Calculated properties

formula	symmetry	theory	result
Ce5Ga2Ge	I4/mcm, no. 140	r2SCAN	calculated band gap 0.00 eV
Ba2SrNb5O15	P4/mbm, no. 127	r2SCAN	field gradient Vzz (Ba) 10.2 ×10²¹ V/m²; field gradient's asymmetry (Ba) 0.49; quadrupole coupling size (Ba) 58.2 MHz; highest NQR line (Ba) 30.2 MHz; field gradient Vzz (Sr) 0.18 ×10²¹ V/m²; field gradient's asymmetry (Sr) 0.00
Hf3Ir2AuAl3	P-62m, no. 189	r2SCAN	bulk modulus 175 GPa
AuPbSb	P63mc	r2SCAN+rVV10	electrons per atom (filled shells, Sb 5s) 1.7; band centre from the Fermi level (filled shells, Sb 5s) -9.50 eV; electrons per atom (filled shells, Sb 5p) 3.5; band centre from the Fermi level (filled shells, Sb 5p) -3.27 eV